First-principles data

RPBE ΔSCF on r2SCAN+rVV10 geometries run on clean Co(0001), O atom (bonded to H and C, and to Co of the surface) of intact adsorbed CF3COOH, areal coverage of 1.19 per square nanometer (remark: not checked against measurements) finished: O 1s CLS with the bare substrate's work function added, vs. gaseous CF3COOH (O site bonded to H and C) = -3.35 eV
r2SCAN ΔSCF on HSE06 geometries run on SiO2 on Si(001), O atom (bonded to 2 Si at 1.62 Å with an angle of 131°; 3.7 Å from the defect's centre; 2.9 Å into the amorphous SiO2 from the interface) at a Si dangling bond (backed by three Si, a model of the Pb1 centre) with added F (charge 0; at the interface) in a stack (remark: atoms' shifts narrowly missed their lab check; one small model of the interface) finished: ΔEB(O 1s) relative to the same atom in the defect-free system = -0.08 eV
LAK ΔSCF on r2SCAN geometries run on amorphous Ga-Zn-O with Ga:Zn = 1:1, O atom (of those within 4 Å) whose 1s level changes most at an O vacancy (charge +2) (remark: not checked against measurements; a learned potential made the glass; without the cell's charged background, about 0.2 eV higher per unit of positive charge; most sites include a lasting rearrangement of the glass) finished: O 1s core-level shift (CLS) averaged over 36 sites and referenced to the mean O binding energy in the defect-free film = 0.44 eV, O 1s chemical shift with respect to the average O 1s binding energy in the defect-free film, lowest of 36 sites = -1.04 eV, O 1s core-level binding energy shift relative to the O average in the defect-free film (maximum over 36 sites) = 1.36 eV, O 1s core-level binding energy shift relative to the O average in the defect-free film, averaged over the 12 sites bonded to 2 Ga and 1 Zn = 0.41 eV, O 1s core-level binding energy shift relative to the O average in the defect-free film, averaged over the 3 sites bonded to 2 Ga and 2 Zn = 0.50 eV, site-averaged O 1s CLS in 3-fold gallium coordination (5 sites, site BE minus mean O BE in the defect-free film) = 0.95 eV
PBEsol ΔSCF on r2SCAN geometries run on baddeleyite-type HfO2, Hf-site Ti next to Hf-site Sn, charge 0, atom: O with 1 Sn at 2.02 Å, 1 Hf at 2.04 Å and 1 Ti at 2.05 Å, 2.0 Å from the defect (remark: such values missed their lab check) finished: O 1s binding energy shift with respect to the corresponding site in the pristine bulk = 0.04 eV, O 1s XPS chemical shift vs. the mean of all oxygen sites in the defect-free crystal = -0.20 eV
HSE06 ΔSCF on r2SCAN+rVV10 geometries run on hydroxylated α-Al2O3(0001) surface with 15.3 bridging OH groups per nm², O atom (in CH3AlClO3; bonded to H and O; accepting an H bond from O, donating an H bond to Cl) of the adsorbed product of the step O-AlMeCl* + O3 → O-AlCl(CH2-OOOH)* (earlier: AlMe2Cl monomer binds at O-H and loses Me as CH4), areal coverage of 0.73 per square nanometer (remark: not checked against measurements; the product may have lower forms; less sure, as electrons probably drifted into a level that the hole pulls down) finished: O 1s binding energy minus that of O bonded to O in gaseous O3 = -4.41 eV
r2SCAN ΔSCF on r2SCAN+rVV10 geometries run on Ru(0001) slab with an ordered (2×2) overlayer of O adatoms in threefold hcp positions (¼ monolayer), O atom (bonded to S) of intact adsorbed MeSO3H, areal coverage of 0.99 per square nanometer (remark: not checked against measurements; at best metastable, as a reacted form is lower) finished: core-level O 1s binding-energy shift (relative to O bonded to S in gaseous MeSO3H, 1.43 Å from its heavy neighbour, after adding the adsorbate-free surface's work function) = -1.27 eV, initial-state part of the O 1s shift (relative to O bonded to S in gaseous MeSO3H, 1.43 Å from its heavy neighbour, after adding the adsorbate-free surface's work function) = 0.48 eV, final-state (screening) part of the O 1s shift (relative to O bonded to S in gaseous MeSO3H, 1.43 Å from its heavy neighbour, after adding the adsorbate-free surface's work function) = -1.75 eV
PBEsol ΔSCF on r2SCAN+rVV10 geometries run on bare InP(110), O atom (bonded to Ru, and to P of the surface; one of 2 alike) of intact adsorbed RuO4, coverage 0.68 per nm² (remark: not checked against measurements; partly dissociated, with a bond stretched by over 18%; at best metastable, as a reacted form is lower) finished: O 1s XPS chemical shift referenced to the O atom bonded to Ru in the free RuO4 molecule = -4.24 eV
PBEsol ΔSCF on HSE06 geometries run on Al0.25Ga0.75N(0001) with an overlayer of Al2O3, O atom (bonded to 2 Al at 1.83 to 1.89 Å and 1 Ga at 1.91 Å; 2.5 Å from the defect's centre; 1.0 Å into the amorphous Al2O3 from the interface at the Ga face (0001) of Al0.25Ga0.75N) at an O vacancy (charge 0; 3.0 Å into the amorphous Al2O3 from the interface at the Ga face (0001) of Al0.25Ga0.75N) in a stack (remark: atoms' shifts narrowly missed their lab check; one small model of the interface; the glass has partly ordered) finished: O 1s XPS peak shift toward higher binding energy from the average position inside the amorphous Al2O3 before the defect is introduced = -0.85 eV, ΔE_init(O 1s) relative to the mean binding energy inside defect-free a-Al2O3 = -0.10 eV, screening contribution to the O 1s binding-energy shift with respect to the average inside the a-Al2O3 without the defect = -0.75 eV
r2SCAN ΔSCF run on orthorhombic Hf0.5Zr0.5O2 between W(001) electrodes with 6.0 more O per nm², O atom (bonded to 1 Al at 1.84 Å, 2 Zr at 2.12 to 2.29 Å and 1 W at 2.31 Å; bonded to the added Al; 1.4 Å outside the electrode's outer plane that the polarization points towards) at Al on W's site (0.6 Å outside the electrode's outer plane that the polarization points towards) in a stack (remark: atoms' shifts narrowly missed their lab check; one small model of the interface; the stack has a lower, rebuilt form; the shift's zero is unsure by a few tenths of an eV) finished: O 1s binding-energy shift relative to the defect-free orthorhombic Hf0.5Zr0.5O2 mean line, 3–5.5 Å from the metal interface = -0.05 eV
r2SCAN ΔSCF on HSE06 geometries run on atomistic model 2 of the all-amorphous SiO2-on-InGaZnO4 stack, O atom (bonded to 1 Si at 1.62 Å and 2 In at 2.04 to 2.36 Å; 3.1 Å from the defect's centre; 0.5 Å into the amorphous InGaZnO4 from the interface) at an O vacancy with added 2 H (charge +2; 1.1 Å into the amorphous SiO2 from the interface) in a stack (remark: atoms' shifts narrowly missed their lab check; one small model of the interface) finished: O 1s XPS peak shift toward higher binding energy from the average position inside the amorphous InGaZnO4 before the defect is introduced = 1.84 eV
r2SCAN ΔSCF run on amorphous In-Ga-Zn oxide (In:Ga:Zn = 1:3:6), O atom (of a hydroxyl; neighbours Zn at 1.99 Å (which has 4 O), Zn at 2.01 Å (4 O), Zn at 2.04 Å (4 O); H at 0.971 Å; 0.97 Å from the defect) at interstitial H (charge +1; as a hydroxyl; nearest metals Zn at 2.5 Å, Zn at 2.5 Å, Zn at 2.6 Å, Ga at 3.1 Å and In at 3.6 Å) (remark: a learned potential made the glass; includes a lasting rearrangement of the glass; without the cell's charged background, about 0.2 eV higher per unit of positive charge) finished: O 1s chemical shift in binding energy, referenced to the average of all O sites in the defect-free film = 2.06 eV
PBEsol ΔSCF on r2SCAN+rVV10 geometries run on (101) surface of α-cristobalite SiO2 with NH2 at a coverage of 4.9 nm⁻², O atom (in C4H10AlO; bonded to C and Al; accepting an H bond from N) of the adsorbed product of the step N-H* + AlMe2(OiPr) → N-AlMe(OiPr)* + CH4, areal coverage of 0.61 per square nanometer (remark: not checked against measurements; one of several forms of this termination; the surface is metastable, as it has a lower form; the product may have lower forms) finished: O 1s CLS vs. the central O of C–O–Al in gaseous Me2AlOiPr = -1.75 eV
HSE06 ΔSCF on r2SCAN geometries run on a-InGaZnO (In:Ga:Zn = 2:3:1), O atom (neighbours Ga at 1.84 Å (which has 4 O), Ga at 1.86 Å (4 O), In at 2.14 Å (5 O); 2.4 Å from the defect) at interstitial H (charge -1; as H on metal; nearest metals Ga at 1.9 Å, In at 1.9 Å, Ga at 3.0 Å, Ga at 3.2 Å and Ga at 3.3 Å) (remark: not checked against measurements; a learned potential made the glass; usually not the lowest form at this charge; without the cell's charged background, about 0.2 eV higher per unit of positive charge) finished: O 1s chemical shift in binding energy, referenced to the average of all O sites in the defect-free film = -0.34 eV
r2SCAN ΔSCF run on amorphous In-Ga-Zn oxide (In:Ga:Zn = 1:1:2), O atom (of those within 4 Å) whose 1s level changes most at an O vacancy (charge 0) (remark: not checked against measurements; a learned potential made the glass; some sites may ionize in a larger cell; some sites aren't minima in HSE06; some sites include a lasting rearrangement of the glass) finished: O 1s core-level shift (CLS) averaged over 32 sites and referenced to the mean O binding energy in the defect-free film = -0.06 eV, O 1s chemical shift with respect to the average O 1s binding energy in the defect-free film, lowest of 32 sites = -1.13 eV, O 1s core-level binding energy shift relative to the O average in the defect-free film (maximum over 32 sites) = 0.77 eV, 1-standard-deviation spread of the O 1s XPS chemical shift over 32 sites = 0.46 eV, O 1s core-level binding energy shift relative to the O average in the defect-free film, averaged over the 4 sites bonded to 2 Ga and 1 Zn = 0.21 eV, O 1s core-level binding energy shift relative to the O average in the defect-free film, averaged over the 3 sites bonded to 1 Ga and 3 Zn = 0.35 eV
r2SCAN ΔSCF on HSE06 geometries run on amorphous ZrO2 on an amorphous Al2O3 substrate, O atom (bonded to 3 Zr at 2.02 to 2.28 Å; 4.1 Å from the defect's centre; 5.0 Å into the amorphous ZrO2 from the other interface) at interstitial H (charge -1; 5.2 Å into the amorphous ZrO2 from the interface) in a stack (remark: atoms' shifts narrowly missed their lab check; one small model of the interface; includes a wider rearrangement of the stack) finished: O 1s XPS peak shift toward higher binding energy from the average position inside the amorphous ZrO2 before the defect is introduced = -0.23 eV
LAK ΔSCF on r2SCAN geometries run on amorphous In-Zn oxide (In:Zn = 1:5), O atom (neighbours Zn at 1.88 Å (which has 3 O), Zn at 2.03 Å (4 O), Zn at 2.03 Å (5 O), In at 2.15 Å (6 O)), defect-free, quenched sample 6 (remark: not checked against measurements; a learned potential made the glass) finished: O 1s chemical shift in binding energy, referenced to the average of all O sites in the defect-free film = -0.02 eV